First-principles data

compound; symmetry; functional; result
InMgSb; Pnma; r2SCAN+rVV10; "B/G ratio 1.78; speed of sound (longitudinal) 3.50 km/s; transverse speed of sound 1.98 km/s; average sound velocity 2.20 km/s; Θ_D 217 K; lower limit of lattice thermal conductivity 0.45 W/(m K)"
NbS8Ti3; R-3m; r2SCAN+rVV10; "principal EFG component V_zz at the Ti site -2.43 ×10²¹ V/m²; EFG asymmetry (Ti) 0.45; magnitude of C_Q(Ti) 14.5 MHz; max. NQR freq. (Ti) 3.04 MHz; principal EFG component V_zz at the Nb site -4.55 ×10²¹ V/m²; EFG asymmetry (Nb) 0.01"